Heusler TiCu₂Al, uniaxial [110] strain of +3% | r2SCAN | density: 6.189 g/cm³ | mean distance to the nearest neighbour: 2.578 Å | shortest distance from Cu to its first shell of neighbours: 2.576 Å | longest distance from Cu to its first shell of neighbours: 2.628 Å | mean transverse strain: -0.810 %
NbTi3N4 [Pmmm] | r2SCAN | density: 6.186 g/cm³ | mean distance to the nearest neighbour: 2.116 Å | lattice constant a: 3.020 Å | lattice constant b: 4.288 Å | lattice constant c: 6.065 Å | mean distance from the Nb site to its 6 nearest neighbours: 2.172 Å
BeCdZn2S4 [I-42m] | HSE06 | density: 4.052 g/cm³ | mean distance to the nearest neighbour: 2.231 Å | lattice constant a: 5.444 Å | lattice constant c: 10.52 Å | mean distance from the Cd site to its 4 nearest neighbours: 2.526 Å
TeSeO₄ [Ima2] | HSE06 | density: 4.624 g/cm³ | mean distance to the nearest neighbour: 1.758 Å | lattice constant a: 6.736 Å | lattice constant b: 12.70 Å | mean distance from Se to its 3 nearest neighbours: 1.700 Å; vs observed: TeSeO4 (Cc): density = 4.927 g/cm³ (X-ray diffraction)
In₃GaSb₄ [Amm2] | r2SCAN | density: 5.563 g/cm³ | mean distance to the nearest neighbour: 2.753 Å | lattice constant a: 4.562 Å | lattice constant b: 9.134 Å | lattice constant c: 12.91 Å | mean distance from the Sb site to its 4 nearest neighbours: 2.796 Å
NaTlS [P3m1] | r2SCAN | density: 5.247 g/cm³ | mean distance to the nearest neighbour: 2.771 Å | lattice constant a: 4.090 Å | lattice constant c: 5.669 Å | mean distance from the Na site to its 3 nearest neighbours: 2.733 Å
Ge₃O₄ [P2₁/c] | rVV10 | density: 4.881 g/cm³ | mean distance to the nearest neighbour: 1.928 Å | lattice constant a: 7.655 Å | lattice constant b: 4.616 Å | lattice constant c: 5.441 Å | β of the conventional cell: 94.13 °
SrCa₄Bi₂O₂ [Pmm2] | HSE06 | density: 5.114 g/cm³ | mean distance to the nearest neighbour: 2.581 Å | lattice constant a: 4.798 Å | lattice constant b: 4.919 Å | lattice constant c: 9.603 Å | mean distance from Sr to its 2 nearest neighbours: 2.492 Å
Ge₂BiGaTe₅ [Cm] | r2SCAN | density: 6.114 g/cm³ | mean distance to the nearest neighbour: 2.733 Å | lattice constant a: 13.64 Å | lattice constant b: 6.085 Å | lattice constant c: 9.490 Å | β of the conventional cell: 132.9 °
CdPb₄Te₅ [I4/mmm] | r2SCAN | density: 7.794 g/cm³ | mean distance to the nearest neighbour: 3.124 Å | lattice constant a: 4.583 Å | lattice constant c: 32.04 Å | mean distance from the Pb site to its 6 nearest neighbours: 3.246 Å
PbMg₄TeS₂Se₂ [Cm] | PBEsol | density: 4.905 g/cm³ | mean distance to the nearest neighbour: 2.632 Å | lattice constant a: 12.89 Å | lattice constant b: 3.913 Å | lattice constant c: 9.994 Å | β of the conventional cell: 118.5 °
Mg4PbSiO8 [P3m1] | r2SCAN | density: 4.740 g/cm³ | mean distance to the nearest neighbour: 1.888 Å | lattice constant a: 6.053 Å | lattice constant c: 5.084 Å | mean distance from the Pb site to its 4 nearest neighbours: 2.048 Å